Task: estimate the r2SCAN+rVV10 result for GaSb2Te (P4/mmm).
Answer: formation energy -0.05 eV/atom

Q: What does r2SCAN meta-GGA give for TaBeGa (Imma)?
A: The formation energy is -0.34 eV/atom.

Task: estimate the r2SCANh result for Ag4GaIr3(SO4)8 (P-1).
Answer: density 5.11 g/cm³ and energy above competing phases 0 meV/atom

Q: What does r2SCAN meta-GGA give for Nb8Rh23Ir (P4/mmm)?
A: The bulk modulus is 277 GPa.

Task: estimate the a hydrogen-like model (on r2SCAN+rVV10's band mass) result for aluminum in an interstitial position in As2Te2Se (R-3m) (remark: a hydrogen-like estimate).
Answer: defect's donor level, below the conduction-band bottom 0.00 eV

Task: estimate the r2SCAN meta-GGA result for Pd3CuGa4 (R3).
Answer: formation energy -0.51 eV/atom

Q: What does r2SCAN meta-GGA give for the (001) surface of NbWO5 (C2/c)?
A: The surface energy is 0.64 J/m2.

Task: estimate the r2SCAN+U result for Ba8Ca8CrMo7F56 (P1).
Answer: bulk modulus 51 GPa